{"compound": "Co2WSi2", "space_group": "I4/mmm", "system": "(100) surface, 7.0 Å film", "method": "PBEsol", "E_vac − E_F [eV]": 5.0}
{"compound": "MgLu₂TiO₆", "space_group": "P2₁/c", "system": "(010) surface plane, 8.3 Å thick film", "method": "PBEsol", "valence band maximum below the vacuum level [eV]": 6.0}